DFT results

Formula	Symmetry	Case	Method	Remark	Result
alpha-quartz SiO2	P3221	Hf on Si's site next to N on O's site, charge +2, C1 symmetry, local vibrational mode: the only one, mainly a stretch of O-N	HSE06 at r²SCAN's lattice	its lab check passed, but had no case like this; may lie within the host's longitudinal optical band	harmonic wavenumber 1389 cm-1
Si(100)-(2×1), with one H on each dimer atom	-	band of the bend of SiH bonded to three Si (2 modes per cell) at the reacting site before the step Si-H* + BCl3 → Si-BCl2* + HCl, 1.2 nm² cell	r²SCAN+rVV10	-	harmonic wavenumber (intensity-weighted mean) 619 cm-1; harmonic wavenumber with D in place of H 458 cm-1
(0001) surface of β-Si3N4 bearing 6.0 NH2 and 6.0 NH per square nanometer	-	band of the symmetric N-H stretch of weakly hydrogen-bonded NH2 bonded to Si (7 modes per cell) at the reacting site before the step N-H* + MoF6 → N-MoF5* + HF, A_cell = 1.5 nm²	DFT (PBEsol)	such values missed their lab check in r2SCAN+rVV10	harmonic wavenumber (intensity-weighted mean) 3367 cm-1